According to r²SCAN+rVV10, a neutral Li interstitial in Hf2Pt3Se5Te5 (P1) (30-atom cell, from the pure elements) has a formation energy of -1.14 eV. At the optB88-vdW level, W_{Hf} in Al4 Hf1 Ni2 Zn1 (I4/mmm) (1 out of 4) (remark: doubtful: it includes the strain energy of another functional's geometry) shows a substitution energy of 1.43 eV. At the r²SCAN+rVV10 level, Zn_{Sc}⁰ (next to 1 Ni, 6 Sc and 7 Zn) in Ni1 Sc6 Zn5 (Cmmm) (36-atom supercell, elemental reference states) (remark: doubtful: it includes the strain energy of another functional's geometry) shows a formation energy of 0.88 eV. At the HSE06 level, Al1 Ba1 Mg1 Pd1 (R3m) shows a calculated band gap of 0.00 eV. According to r2SCAN, Bi_{Hf} in hafnium tritelluride (P2₁/m) (1 out of 8) has a density of states within about 0.4 eV of the Fermi level of 0.324 states/eV per atom. According to r²SCAN+D3(BJ), a 2D form of Pt1 S1 Se3 V1 (Cm) (2 monolayers) has a largest spin moment on one atom of 1.236 μB. At the HSE06 level, a (100) slab of Pd8 Sb1 Te2 (about 7 Å thick, orientation given in the ordered crystal's axes, with selenium in place of the outermost tellurium) shows a density of states within about 0.2 eV of the Fermi level of 0.215 states/eV per atom. At the mBEEF level, the (010) facet of Pt1 Se1 Te1 (C2/m) (8.0 Å thick) shows a work function of 5.27 eV. At the SOGGA level, As2 Au1 Hf6 (P6̄2m) shows a density of states within about 0.2 eV of the Fermi level of 0.594 states/eV per atom. According to PBEsol, the (100) facet of beta-potassium tetrahydridoborate (11.6 Å thick) has an ionization energy of 6.40 eV. According to HISS, Fe1 Ta1 (Pm3̄m) has a magnetic moment of 0.47 μB per atom. At the PBEsol level, In_{Cu} (site 1 of 2) in Cu3 O5 Sr2 (Cmmm) (1 out of 12) shows a density of states within about 0.4 eV of the Fermi level of 0.210 states/eV per atom. According to r²SCAN+SOC, Au5 Sn1 (R32) has a density of states within about 0.4 eV of the Fermi level of 0.277 states/eV per atom. At the HSE06 level, Al substituting for Ni in CuAl2-type Ta2Ni (I4/mcm) (1 in 8) shows a density of states within about 0.4 eV of the Fermi level of 0.668 states/eV per atom. At the PBEsol level, Mn substituting for Fe (next to 4 Fe and 4 Si) in Fe3Si (Fm-3m) (16.7% Mn) shows a lattice constant a of 5.523 Å, a mean distance from the doped site to its 8 nearest neighbours of 2.397 Å and a change in volume per atom of -0.307 %. At the r2SCAN level, the (100) facet of Cs4 O4 Ru1 (I4/m) (8.5 Å thick) (remark: not the ground state) shows a largest spin moment on one atom of 1.119 μB. At the HSE06 level, Li1 Pd3 Sr3 (Cmcm) shows a calculated band gap of 0.00 eV. According to HISS+SOC, the (110) surface of CaMgAu2 (P4/mmm) (4.8 Å film) (remark: doubtful) has a density of states within about 0.2 eV of the Fermi level of 0.533 states/eV per atom. According to PBEsol, the (101̄0) facet of Mo1 N2 Ti1 (P3̄m1) (7.4 Å thick) has a density of states within about 0.2 eV of the Fermi level of 0.560 states/eV per atom. At the EV93 level, the (110) facet of Mo1 Pd1 Ti2 (Fm3̄m) (11.0 Å thick) shows a density of states within about 0.2 eV of the Fermi level of 0.766 states/eV per atom. At the HSE06 level, the (110) surface of Zr6C3N2 (C2/m) (4.7 Å film) (remark: doubtful: it includes the strain energy of another functional's geometry) shows a surface energy of 2.61 J/m². At the PET-MAD-S 1.6 (machine-learned potential) level, Hg2 Te3 Zn1 (I4̄m2) (remark: without LO-TO splitting) shows a highest zone-center phonon of 172 cm⁻¹. According to vdW-DF2, V_{Ga}⁰ (next to 6 Cu, 7 Ga and 1 Sc) in Cu5 Ga7 Sc1 (C2) (periodic cell with 26 atoms) has a density of states within about 0.4 eV of the Fermi level of 0.325 states/eV per atom. According to PBEsol, the (110) surface of La2YCu3O6 (C2/m) (7.2 Å film) has a calculated smallest direct gap of 2.379 eV.